PBE predicts that InTlCaN2 in Cm (remark: doubtful: it includes the strain energy of another functional's geometry) has an E_form of -0.10 eV/atom.